Simulation summary

compound; space group; case; functional; mean atomic volume [Å^3/atom]
LaEuCo2O6; Pmn2_1; -; r2SCAN; 10.9
LaRhIn; P-62m; no spin; r2SCAN; 23.2